Calculated properties

[r2SCAN-L] Ag2BeS4Sn (I-4), element: Sn: mean shielding of ¹¹⁹Sn = 2618 ppm, spread of ¹¹⁹Sn's shielding between its sites = 0 ppm